DFT results

A neutral Zn vacancy in CaZn7O8 (P3m1) (site 3d at 0.5 0.5 1.0, Zn-rich) was studied in r2SCAN, where its ΔE$_{f}$ equals 5.8 eV. Within r2SCAN, a neutral oxygen-site vacancy in monoclinic SrTiGeO$_{5}$ (P2$_{1}$/c, no. 14) (4e (0.05, 0.18, 0.58), O-rich environment) is found to have a ΔE$_{f}$ of 3.8 eV. Within r2SCAN, a neutral S vacancy in GaMo4S8 (F-43m) (site 16e at 0.14 0.14 0.14, S-rich) is found to have a ΔE$_{f}$ of 3.4 eV. A neutral terbium-site vacancy in hexagonal Tb$_{5}$Ru$_{19}$P$_{12}$ (P-62m, no. 189) (Wyckoff position 3g (0.18, 0, 0.5), Tb-rich limit) was studied in r2SCAN, where its ΔE$_{f}$ equals 4.3 eV. A neutral Co vacancy in TiCoAs (Pnma) (Co-rich) was studied in r2SCAN, where its ΔE$_{f}$ equals 0.6 eV. Within r2SCAN+rVV10, a neutral boron-site vacancy in monoclinic Nd$_{2}$BC (C2/m, no. 12) (at the B-rich extreme) is found to have a ΔE$_{f}$ of 1.7 eV. A neutral aluminum-site vacancy in monoclinic Y$_{4}$Al$_{2}$O$_{9}$ (4e (0.46, 0.17, 0.12), Al-rich environment) was studied in r2SCAN, where its ΔE$_{f}$ equals 11.1 eV. Within r2SCAN, a neutral aluminum-site vacancy in orthorhombic NiAl$_{3}$ (Pnma, no. 62) (Al-rich growth conditions, 4c site at fractional coordinates (0.49, 0.25, 0.92)) is found to have a ΔE$_{f}$ of 1.6 eV. Within r2SCAN, the point defect V_Au^{×} in Tb-Au-In compound TbAu2In (Fm-3m, No. 225) (μ_Au at the Au-rich limit) is found to have a ΔE$_{f}$ of 0.9 eV. Within r2SCAN, a neutral niobium-site vacancy in cation-ordered rock salt Li$_{3}$NbO$_{4}$ (at the Nb-rich extreme) is found to have a ΔE$_{f}$ of 13.6 eV. A neutral nitrogen-site vacancy in hexagonal Ti$_{2}$GaN (P6$_{3}$/mmc, no. 194) (at the N-rich extreme) was studied in r2SCAN, where its ΔE$_{f}$ equals 5.1 eV. Within r2SCAN, a neutral hydrogen-site vacancy in orthorhombic NaMgH$_{3}$ (Pnma, no. 62) (H-rich growth conditions, 4c site at fractional coordinates (-0.02, 0.25, 0.08)) is found to have a ΔE$_{f}$ of 1.4 eV.